Computed values

| formula | space group | method | G-modulus [GPa] | Young's modulus [GPa] |
|---|---|---|---|---|
| HfV<sub>2</sub>Ga<sub>4</sub> | No. 139 | r2SCAN meta-GGA | 97 | 238 |
| La<sub>5</sub>P<sub>4</sub>Se | No. 71 | r2SCAN+rVV10 | 47 | 118 |
| PtSi<sub>53</sub> | No. 216 | r2SCAN meta-GGA | 56 | 142 |
| NbPSe | Immm | r2SCAN+rVV10 | 83 | 208 |
| LuSc4N5 | R-3m | r2SCAN meta-GGA | 164 | 389 |
| YBO3 | R-3c | r2SCAN meta-GGA | 59 | 157 |
| YTiO<sub>2</sub>N | No. 9 | r2SCAN meta-GGA | 86 | 217 |
| chalcopyrite CuBS<sub>2</sub> | - | r2SCAN meta-GGA | 69 | 175 |
| Ir<sub>3</sub>In<sub>2</sub>Ga<sub>2</sub> | No. 123 | r2SCAN meta-GGA | 73 | 193 |
| ThSi<sub>2</sub>N<sub>2</sub> | No. 164 | r2SCAN meta-GGA | 73 | 187 |
| Co<sub>3</sub>AlO<sub>6</sub> | No. 146 | r2SCAN meta-GGA | 165 | 412 |
| aluminium arsenate (AlAsO<sub>4</sub>) | No. 109 | r2SCAN+rVV10 | 154 | 379 |